DFT results

r2SCAN+D3(BJ)-ATM gives SnZn2Te2Se2 in #3 an energy of mixing from Zn2SnSe4 and Zn2SnTe4 in the P-42m structure of 17.60 meV/atom.